Simulation summary

pyrite-type RhS2 by r2SCAN => rms displacement along one axis at 0 K (Rh) 0.036 Å, rms displacement along one axis at 0 K (S) 0.047 Å
orthorhombic C2H2O4Pb (space group No. 19) by r2SCAN+rVV10 => rms displacement along one axis at 0 K (Pb) 0.038 Å, rms displacement along one axis at 0 K (H) 0.154 Å, rms displacement along one axis at 0 K (C) 0.066 Å, rms displacement along one axis at 0 K (O) 0.074 Å